Calculated properties

| Compound | Space group | Functional | Result |
|---|---|---|---|
| NaCd₂InBr₆ | R3 | HSE06 | G_Hill 6.70 GPa; E_Hill 18.48 GPa; C11 36.57 GPa; C12 24.72 GPa; C13 19.03 GPa; C33 32.82 GPa |
| Cs₂RbIrO₆ | Fm3̄m | PBEsol | G_Hill 14.85 GPa; E_Hill 39.44 GPa; C11 84.96 GPa; C12 14.92 GPa; C44 7.63 GPa |
| ordered Sn₀.₁₂₅Si₀.₈₇₅ | R3 | PBEsol | G_Hill 52.23 GPa; E_Hill 127.7 GPa; C11 147.2 GPa; C12 41.84 GPa; C13 46.52 GPa; C33 127.8 GPa |
| CaTc₂O₈ | P3̄m1 | PET-OMat-S+D3(BJ) (machine-learned potential) | G_Hill 17.37 GPa; E_Hill 41.85 GPa; C11 74.33 GPa; C12 14.17 GPa; C13 12.55 GPa; C33 21.65 GPa |
| SrScAgSe3 | Cmcm | SevenNet-0 (machine-learned potential) | G_Hill 16.55 GPa; E_Hill 44.37 GPa; polycrystalline Poisson's ratio ν (Hill average) 0.340; longitudinal sound velocity vl (polycrystalline) 3.544 km/s; isotropic aggregate VS 1.744 km/s; Debye temperature derived from elastic moduli 201.4 K |
| Ga₄SiGe₃Te₄ | Cm | rVV10 | G_Hill 20.44 GPa; E_Hill 50.77 GPa; highest Γ-point phonon frequency of the simulation cell 364.6 cm-1; alloy formation enthalpy from the R3̄m parent compounds GaGeTe and GaSiTe 2.581 meV/atom; polycrystalline Poisson's ratio ν (Hill average) 0.242 |
| Cd₃HgZn₂Te₆ | P3m1 | Stillinger-Weber (force field) | G_Hill 19.16 GPa; E_Hill 50.57 GPa; C11 78.41 GPa; C12 35.10 GPa; C13 30.30 GPa; C33 72.37 GPa |
| MgGaBi | F4̄3m | PET-OMat-S (machine-learned potential) | G_Hill 9.60 GPa; E_Hill 26.59 GPa; C11 69.06 GPa; C12 23.33 GPa; C44 4.88 GPa; polycrystalline Poisson's ratio ν (Hill average) 0.385 |
| RbKLiBi | P21/m | PBEsol | G_Hill 7.32 GPa; E_Hill 18.54 GPa; highest Γ-point phonon frequency of the simulation cell 415.1 cm-1; alloy formation enthalpy from the Cmcm parent compounds Rb₂LiBi and K₂LiBi 0.542 meV/atom; polycrystalline Poisson's ratio ν (Hill average) 0.266; longitudinal sound velocity vl (polycrystalline) 2.490 km/s |
| K₂Li₂TiSe₄ | C2/m | PET-OMat-S (machine-learned potential) | G_Hill 21.14 GPa; E_Hill 52.26 GPa; polycrystalline Poisson's ratio ν (Hill average) 0.236; longitudinal sound velocity vl (polycrystalline) 4.155 km/s; isotropic aggregate VS 2.443 km/s; Debye temperature derived from elastic moduli 280.5 K |
| CsCdBiCl₆ | P312 | PBEsol | G_Hill 4.76 GPa; E_Hill 12.82 GPa; C11 25.86 GPa; C12 15.31 GPa; C13 10.09 GPa |
| Mg3Sc2Fe | P4/mmm | MACE-MPA-0 (machine-learned potential) | G_Hill 30.26 GPa; E_Hill 76.19 GPa; C11 117.5 GPa; C12 16.38 GPa; C13 36.87 GPa; C33 66.45 GPa |